Computed values

a-Si0.34Hf0.29Al0.22La0.15O0.797N0.679
functional: r²SCAN+rVV10
remark: a learned potential made the glass
mass density ρm: 5.770 g/cm3
E: 138 GPa
average cation coordination number: 5.06
avg. bond length: 2.055 Å
energy of formation from the elements: -2.44 eV atom⁻¹

amorphous Al64Y24Ca12 oxynitride with 17% N
functional: r²SCAN+rVV10
remark: a learned potential made the glass
mass density ρm: 3.601 g/cm3
E: 123 GPa
average cation coordination number: 4.87
avg. bond length: 2.054 Å
energy of formation from the elements: -3.03 eV atom⁻¹

a-Si51H49 (ρ = 1.801 g/cm³)
functional: r2SCAN meta-GGA
remark: a learned potential made the glass
static dielectric constant ε0: 8.49

a-Si24Sb17Se59
functional: r²SCAN with HSE06's shift
remark: a learned potential made the glass
refractive index (1550 nm): 2.469

amorphous 62.6In2O3–37.4HfO2 (mol%)
functional: r²SCAN+rVV10
remark: a learned potential made the glass
mass density ρm: 7.490 g/cm3
E: 121 GPa
average cation coordination number: 5.82
avg. bond length: 2.147 Å
energy of formation from the elements: -2.28 eV atom⁻¹

amorphous Al74Hf14Sr12 oxide
functional: r2SCAN meta-GGA
remark: a learned potential made the glass
static dielectric constant ε0: 9.79

amorphous Zn42Sn27W18Si13 oxide
functional: r²SCAN+rVV10
remark: a learned potential made the glass
mass density ρm: 5.700 g/cm3
E: 80.2 GPa
average cation coordination number: 4.82
avg. bond length: 1.944 Å
energy of formation from the elements: -1.99 eV atom⁻¹

amorphous C59H23B18 at 2.281 g/cm³
functional: r2SCAN meta-GGA
remark: a learned potential made the glass
static dielectric constant ε0: 10.8

amorphous Zr34Hf33Ti33 oxide
functional: r²SCAN+rVV10
remark: a learned potential made the glass
mass density ρm: 6.345 g/cm3
E: 136 GPa
average cation coordination number: 6.21
avg. bond length: 2.068 Å
energy of formation from the elements: -3.56 eV atom⁻¹

amorphous 52.7In2O3–32.1SnO2–15.3ZnO (mol%)
functional: r²SCAN with HSE06's shift
remark: a learned potential made the glass
refractive index (633 nm): 2.146

a-Ge45Si8Se28S19
functional: r²SCAN with HSE06's shift
remark: a learned potential made the glass; this method failed a lab check: Tauc gap, between like materials
calculated optical gap E_opt from Tauc extrapolation: 0.722 eV

amorphous 46.5Al2O3–45ZrO2–8.5Lu2O3 (mol%)
functional: r²SCAN+rVV10
remark: a learned potential made the glass
mass density ρm: 4.720 g/cm3
E: 142 GPa
average cation coordination number: 5.28
avg. bond length: 1.976 Å
energy of formation from the elements: -3.42 eV atom⁻¹

amorphous 72.4La2O3–19HfO2–8.6ZrO2 (mol%)
functional: r²SCAN+rVV10
remark: a learned potential made the glass
mass density ρm: 6.588 g/cm3
E: 85.9 GPa
average cation coordination number: 6.46
avg. bond length: 2.411 Å
energy of formation from the elements: -3.70 eV atom⁻¹

a-Si50S50
functional: r²SCAN with HSE06's shift
remark: a learned potential made the glass; this method failed a lab check: Tauc gap, between like materials
calculated optical gap E_opt from Tauc extrapolation: 2.21 eV

amorphous 50.9SiO2–21.2Al2O3–27.9MgO (mol%)
functional: HSE06 hybrid DFT
remark: a learned potential made the glass
calculated gap with tail states: 5.18 eV

amorphous Hf51Al49 oxynitride with 14% N
functional: r²SCAN+rVV10
remark: a learned potential made the glass
mass density ρm: 7.092 g/cm3
E: 171 GPa
average cation coordination number: 5.46
avg. bond length: 1.999 Å
energy of formation from the elements: -3.20 eV atom⁻¹